{"formula": "cubic BaO3Ti", "sg": "Pm-3m", "case": "under 16 GPa pressure", "xc": "r2SCAN", "lattice parameter along the a axis [Å]": 3.899, "density [g/cm³]": 6.534, "average nearest-neighbor distance [Å]": 2.111, "shortest O–X distance (X in the first shell) [Å]": 1.949, "maximum first-shell O–neighbour separation r_max [Å]": 1.949, "(V − V_0)/V_0 [%]": -7.234, "measured": "BaO3Ti (cubic, Pm-3m) at ambient pressure: density 6.02 g/cm³; BaO3Ti (perovskite, Pm-3m) at ambient pressure: a = 4.012 Å"}
{"formula": "Se8SiV4", "sg": "F-43m", "xc": "r2SCAN", "lattice parameter along the a axis [Å]": 10.30, "density [g/cm³]": 5.243, "average nearest-neighbor distance [Å]": 2.418}
{"formula": "C10H8Cl2AgI2N2", "sg": "P-1", "case": "under biaxial strain of -3.6% in the (001) plane", "xc": "r2SCAN+D3(BJ)", "lattice parameter along the a axis [Å]": 3.888, "unit-cell parameter b [Å]": 8.121, "length of lattice vector c [Å]": 10.45, "density [g/cm³]": 3.006, "average nearest-neighbor distance [Å]": 1.365, "shortest Cl–X distance (X in the first shell) [Å]": 2.489}
{"formula": "Cr4Mo3", "sg": "C2/m", "xc": "r2SCAN", "lattice parameter along the a axis [Å]": 8.948, "unit-cell parameter b [Å]": 4.208, "length of lattice vector c [Å]": 4.964, "density [g/cm³]": 8.860, "average nearest-neighbor distance [Å]": 2.552, "∠(a, c) of the conventional cell [deg]": 96.02}